Calculated properties

According to GGA-PBE, the (010) surface of AcIr2B2 (Fddd) has a surface energy σ of 1.3 J/m^2. According to r2SCAN+rVV10, the (100) surface of K2AgP (Cmcm) has a semilocal IP of 2.06 eV and an electron affinity (semilocal DFT) of 0.62 eV.